Computed values

CaMgSi2O6 in the amorphous state, reaction Ca-O + HF → Ca-F + H-O of one molecule with one Ca-O bond, calcium–oxygen bond of 2.43 Å taken as representative, attacked calcium with 7 O neighbours, leaving oxygen bonded to 1 Si and 3 Ca at 105°, 110° and 117° to the bond, in the product | r²SCAN+rVV10 (remark: a learned potential made the glass; other bonds change too) | internuclear distance r between the attacked calcium and the leaving oxygen 3.14 angstrom | interatomic distance from the attacked Ca center to the F of the reacting molecule 2.27 angstrom | separation between the incoming molecule's F and the transferred H 1.33 angstrom | d(O_leaving–H_transferred) 1.03 angstrom